Computed values

crystal & space group & case & theory & remark & result \\
\hline
Ta2NbVO10 & Amm2 & neutral O vacancy (site 2 of 6), 28-atom cell & GGA-PBEsol & doubtful & calculated widest gap in the density of states around EF 2.240 eV \\
monoclinic KLa2TaO6 & C2/m & neutral potassium vacancy, 40-atom simulation cell & HSE & - & calculated widest gap in the density of states around EF 5.036 eV; calculated occupied-unoccupied gap 0.223 eV; net magnetic moment of the simulation cell (spin only) 1 μB; largest local spin magnetic moment μ_spin 0.411 μB \\